PBEsol ΔSCF on r²SCAN geometries gives Li on Zn's site next to W on In's site in InGaZnO4 in P2/m (Ga and Zn ordered in rows, charge +2, on the In site with 6 O at 2.15 to 2.21 Å, atom: O with 1 W at 1.84 Å, 1 Li at 2.22 Å and 2 In at 2.29 to 2.42 Å, 1.8 Å from the defect) (remark: such values missed their lab check) a core-level O 1s binding-energy shift (relative to the same site in the perfect crystal) of 1.13 eV and a core-level O 1s binding-energy shift (relative to the mean over O's sites in the perfect crystal) of 0.89 eV.
PBEsol ΔSCF on r²SCAN+rVV10 geometries predicts that a Ta atom (in CH3Cl3Ta; bonded to C and 3 Cl, and to 2 O of the surface) of the adsorbed product of the step O-TaCl4* + AlMe3 → O-TaMeCl3* + AlMe2Cl (earlier: TaCl5 binds at O-H and loses Cl as HCl) on α-cristobalite SiO2(101) with 4.9 single silanols per nm² (coverage 0.61 per nm²) (remark: its lab check passed, but had no case like this; its calibration, in a metal, may not carry over; the product may have lower forms; less sure for a transition metal in a compound) has a core-level Ta 4f7/2 binding energy (from the vacuum level of the adsorbate-free surface, calibrated to one measured line) of 32.22 eV.